Computed values

gas-phase dissociative ionization e⁻ + AlMeBr → AlBr⁺ + CH3 + 2 e⁻ by r2SCAN-D4//ωB97X-D3(BJ) (remark: not checked against measurements) -> 0 K thermochemical threshold energy 10.41 eV
the gas-phase dissociative ionization e⁻ + TiCl(OH)2 → TiCl(OH)⁺ + OH + 2 e⁻ by r2SCAN-D4//ωB97X-D3(BJ) (remark: not checked against measurements) -> 0 K thermochemical threshold energy 12.43 eV
gas-phase dissociative attachment (e + Zr(NH2)2 → NH2 + Zr(NH2)⁻) by PBE0-D3(BJ)//ωB97X-D3(BJ) (remark: not checked against measurements; a ground state's spin is unsure) -> 0 K thermochemical threshold energy 3.75 eV
gas-phase dissociative ionization e⁻ + MoMeF2 → MoF2 + CH3⁺ + 2 e⁻ by r2SCAN-D4//ωB97X-D3(BJ) (remark: not checked against measurements) -> 0 K thermochemical threshold energy 12.67 eV
gas-phase dissociative electron attachment e⁻ + InMe(vinyl) → InMe⁻ + C2H3 by CCSD(T)//ωB97X-D3(BJ) (remark: not checked against measurements) -> 0 K thermochemical threshold energy 1.24 eV
electron-impact fragmentation of RhCl(CO) gas into the anion RhCl⁻ and the cation CO⁺ by PBE0-D3(BJ)//ωB97X-D3(BJ) (remark: not checked against measurements; a ground state's spin is unsure) -> 0 K thermochemical threshold energy 14.56 eV
gas-phase dissociative ionization e⁻ + GaF3(NCMe) → GaF2(NCMe)⁺ + F + 2 e⁻, NCMe: acetonitrile by B2GP-PLYP-D3(BJ)//ωB97X-D3(BJ) (remark: not checked against measurements) -> 0 K thermochemical threshold energy 12.38 eV
gas-phase electron-impact dissociative ionization e + FeO2 → FeO⁺ + O + 2e by ωB97M-V//ωB97X-D3(BJ) (remark: not checked against measurements; unsure, as CCSD(T) disagrees; a ground state's spin is unsure) -> 0 K thermochemical threshold energy 12.27 eV
gas-phase ion-pair formation e⁻ + PGMEA → CH3OCH2CH(O)CH3⁻ + CH3CO⁺ + e⁻, parent molecule: 1-methoxy-2-propyl acetate by PBE0-D3(BJ)//ωB97X-D3(BJ) (remark: not checked against measurements) -> 0 K thermochemical threshold energy 9.36 eV
dissociative electron ionisation of isolated Fe(O2CH) (products: Fe⁺, O2CH, 2 e⁻) by PBE0-D3(BJ)//ωB97X-D3(BJ) (remark: not checked against measurements; a ground state's spin is unsure) -> 0 K thermochemical threshold energy 11.41 eV
the gas-phase ion-pair formation e⁻ + InCl3(NH3) → InCl2(NH3)⁺ + Cl⁻ + e⁻ by r2SCAN-D4//ωB97X-D3(BJ) (remark: not checked against measurements) -> 0 K thermochemical threshold energy 7.45 eV
PbF3 + F⁻ channel of DEA to gaseous PbF4 by r2SCAN-D4//ωB97X-D3(BJ) (remark: not checked against measurements) -> 0 K thermochemical threshold energy -0.34 eV
gas-phase dissociative electron attachment e⁻ + SiMe3(NHSiMe3) → SiMe2(NHSiMe3)⁻ + CH3 by ωB97M-V//ωB97X-D3(BJ) (remark: not checked against measurements) -> 0 K thermochemical threshold energy 2.93 eV
the gas-phase dissociative ionization e⁻ + MoOF4 → MoF4⁺ + O + 2 e⁻ by ωB97M-V//ωB97X-D3(BJ) (remark: not checked against measurements; unsure, as CCSD(T) disagrees) -> 0 K thermochemical threshold energy 15.13 eV
reaction CFBr3(g) + e⁻ → CBr3⁺(g) + F⁻(g) + e⁻ by ωB97M-V//ωB97X-D3(BJ) (remark: not checked against measurements) -> 0 K thermochemical threshold energy 8.94 eV
the gas-phase dissociative ionization e⁻ + AsH(iPr) → AsH⁺ + iPr + 2 e⁻ by ωB97M-V//ωB97X-D3(BJ) (remark: not checked against measurements) -> 0 K thermochemical threshold energy 11.72 eV
the gas-phase dissociative ionization e⁻ + BN → N⁺ + B + 2 e⁻, parent molecule: boron mononitride by PBE0-D3(BJ)//ωB97X-D3(BJ) (remark: not checked against measurements) -> 0 K thermochemical threshold energy 19.41 eV
gas-phase dissociative ionization e⁻ + Zn(allyl)2 → Zn(allyl)⁺ + allyl + 2 e⁻ by PBE0-D3(BJ)//ωB97X-D3(BJ) (remark: not checked against measurements) -> 0 K thermochemical threshold energy 9.15 eV
gas-phase electron-impact dissociative ionization e + C2F5CN → CF3CFCN⁺ + F + 2e, parent molecule: pentafluoropropionitrile by CCSD(T)//ωB97X-D3(BJ) -> 0 K thermochemical threshold energy 14.82 eV
dissociative electron attachment to gas-phase SiF(OH)3 forming OH⁻ and SiF(OH)2 by ωB97M-V//ωB97X-D3(BJ) (remark: not checked against measurements) -> 0 K thermochemical threshold energy 4.21 eV
gas-phase electron-impact dissociative ionization GeFI3 + e⁻ → I⁺ + GeFI2 + 2e⁻ by r2SCAN-D4//ωB97X-D3(BJ) (remark: not checked against measurements) -> 0 K thermochemical threshold energy 12.70 eV
the gas-phase dissociative ionization e⁻ + ZnCl(dmae) → ZnCl⁺ + dmae + 2 e⁻, dmae: 2-dimethylaminoethoxo by ωB97M-V//ωB97X-D3(BJ) (remark: not checked against measurements) -> 0 K thermochemical threshold energy 13.11 eV
gas-phase ion-pair formation e⁻ + InH2(NHtBu) → InH(NHtBu)⁺ + H⁻ + e⁻ by r2SCAN-D4//ωB97X-D3(BJ) (remark: not checked against measurements) -> 0 K thermochemical threshold energy 8.50 eV
gas-phase dissociative electron attachment e⁻ + AlCpCl → AlCl + Cp⁻ by r2SCAN-D4//ωB97X-D3(BJ) (remark: not checked against measurements) -> 0 K thermochemical threshold energy 0.14 eV
the gas-phase ion-pair formation e⁻ + Al2Me6 → AlMe3⁺ + AlMe3⁻ + e⁻ by ωB97M-V//ωB97X-D3(BJ) (remark: not checked against measurements) -> 0 K thermochemical threshold energy 9.94 eV
gas-phase electron-impact dissociative ionization FeO(OH)2 + e⁻ → O⁺ + Fe(OH)2 + 2e⁻ by CCSD(T)//ωB97X-D3(BJ) (remark: not checked against measurements; a large triples correction) -> 0 K thermochemical threshold energy 16.52 eV
gas-phase dissociative ionization e⁻ + Al(vinyl)Cl2 → AlCl2⁺ + C2H3 + 2 e⁻ by r2SCAN-D4//ωB97X-D3(BJ) (remark: not checked against measurements) -> 0 K thermochemical threshold energy 11.58 eV
the gas-phase ion-pair formation e⁻ + Si(OH) → Si⁺ + OH⁻ + e⁻ by r2SCAN-D4//ωB97X-D3(BJ) (remark: not checked against measurements) -> 0 K thermochemical threshold energy 11.66 eV
gas-phase dissociative ionization e⁻ + InMe(hfac) → In(hfac) + CH3⁺ + 2 e⁻, hfac: hexafluoroacetylacetonato by B2GP-PLYP-D3(BJ)//ωB97X-D3(BJ) (remark: not checked against measurements) -> 0 K thermochemical threshold energy 10.32 eV
gas-phase dissociative electron attachment e⁻ + InCl(OtBu) → InCl + OtBu⁻ by ωB97M-V//ωB97X-D3(BJ) (remark: not checked against measurements) -> 0 K thermochemical threshold energy -0.63 eV
the gas-phase dissociative ionization e⁻ + CF3O → CF3 + O⁺ + 2 e⁻, parent molecule: trifluoromethoxy radical by CCSD(T)//ωB97X-D3(BJ) (remark: not checked against measurements) -> 0 K thermochemical threshold energy 17.65 eV
gas-phase dissociative electron attachment e⁻ + SiMe2(OtBu) → SiMe2 + OtBu⁻ by PBE0-D3(BJ)//ωB97X-D3(BJ) (remark: not checked against measurements) -> 0 K thermochemical threshold energy 2.16 eV